NdTe2 (neodymium ditelluride) (P4/nmm, tetragonal), lattice parameters and atomic positions from r2SCAN+rVV10 / PBEsol with Hubbard-I f levels / calculated energy band gap: 0.00 eV [observed: band gap = 0.48 eV]
CsNbB2O6 (Pmn2_1, orthorhombic), r²SCAN-relaxed geometry / G₀W₀@PBE / calculated smallest valence-to-conduction band separation at the same k-point: 5.95 eV
CsSmCdSe3 (Cmcm, orthorhombic), lattice parameters and atomic positions from r2SCAN+rVV10 / mBJ (remark: 4f levels left out) / calculated energy band gap: 3.02 eV [observed: band gap = 2.47 eV (single crystal, (010) face)]
Heusler Co2TiAl (Fm-3m, cubic) / revTPSS / cell volume per atom: 12.0 Å^3/atom